First-principles data

[rev-vdW-DF2] cyclo[CCHCH2CH(O)CHCH](ads) + O(ads) → cyclo[CCHCHCH(O)CHCH](ads) + OH(ads) on Ru(10-15): C-H distance in the transition state (breaking bond) = 1.49 Å, H-O distance in the transition state (forming bond) = 1.15 Å, magnitude of the transition state's imaginary frequency (rigid slab) = 1188 cm-1, net Bader charge on the adsorbate in the transition state = -1.61 e, zero-point correction to the forward barrier = -0.15 eV